Calculated properties

gas-phase insertion reaction of SiF2 with VOCl3 giving VO(SiClF2)Cl2 by ωB97X-D3(BJ) -> V-Cl distance (reacting bond in the first reactant) 2.12 Å, V-Cl Mayer bond order (reacting bond in the first reactant) 1.12, Hirshfeld charge on the V in the first reactant 0.45 e
VOCl3 + Al(C2H5)3 → VO(C2H5)Cl2 + Al(C2H5)2Cl (gas-phase ligand exchange) by ωB97X-D3(BJ) -> V-Cl distance (reacting bond in the first reactant) 2.12 Å, V-Cl Mayer bond order (reacting bond in the first reactant) 1.12, Hirshfeld charge on the V in the first reactant 0.45 e, Al-C distance (reacting bond in the second reactant) 1.96 Å, Al-C Mayer bond order (reacting bond in the second reactant) 1.03, Hirshfeld charge on the Al in the second reactant 0.57 e